{"compound": "SnSeTe", "system": "sheet, on the lattice of WSeTe", "method": "GGA-PBEsol", "work function [eV]": 5.12}
{"compound": "Sn4S5Te2Se", "system": "sheet", "method": "DFT-LDA", "remark": "doubtful", "work function [eV]": 5.14}
{"compound": "ordered NbSe0.5Te1.5", "system": "2D sheet, +0.8% uniaxial strain along the shortest lattice vector", "method": "DFT-LDA", "work function [eV]": 5.31}
{"compound": "Ag3Ga3S2Se4", "system": "2D sheet, in the In3Ga3S2Se4 lattice", "method": "GGA-PBE", "remark": "doubtful", "work function [eV]": 4.85}
{"compound": "MoReS4", "system": "2D sheet, +1% in-plane uniaxial strain perpendicular to the shortest lattice vector", "method": "PBE+SOC", "work function [eV]": 4.55}
{"compound": "TiReS4", "system": "2D sheet", "method": "GGA-PBEsol", "work function [eV]": 5.84}
{"compound": "Ta2SnS6", "system": "2D sheet", "method": "GGA-PBEsol", "work function [eV]": 5.53}
{"compound": "rhenium ditelluride (ReTe2)", "system": "2D sheet", "method": "GGA-PBEsol", "work function [eV]": 3.84}
{"compound": "FeVS2Te2", "system": "2D sheet", "method": "GGA-PBE", "remark": "doubtful", "work function [eV]": 4.11}
{"compound": "Sc4COCl4", "system": "2D sheet, biaxial strain ε∥ = +1.5%", "method": "GGA-PBEsol", "work function [eV]": 4.35}
{"compound": "tantalum(IV) telluride (TaTe2)", "system": "2D sheet", "method": "GGA-PBE", "work function [eV]": 4.42}
{"compound": "YH", "system": "sheet", "method": "DFT-LDA", "work function [eV]": 4.24}
{"compound": "Mo2ReS3Se3", "system": "2D sheet, biaxial strain ε∥ = -2%", "method": "PW91", "remark": "doubtful", "work function [eV]": 4.02}
{"compound": "CdSnS3", "system": "2D sheet, biaxial strain ε∥ = +1.5%", "method": "GGA-PBEsol", "remark": "doubtful", "work function [eV]": 6.57}
{"compound": "TaWS4", "system": "sheet, +3.6% biaxial strain in its plane", "method": "optB88-vdW", "work function [eV]": 6.06}
{"compound": "ordered W0.5Mo0.5SeTe", "system": "2D sheet", "method": "GGA-PBE", "remark": "doubtful", "work function [eV]": 4.26}